Calculated properties

compound	space group	functional	remark	energy of mixing from PtPd2 and PtAu2 in the P-3m1 structure [meV/atom]
intermetallic Pt₄Pd₅Au₃	Cm	DFT-r2SCAN	doubtful	-28.03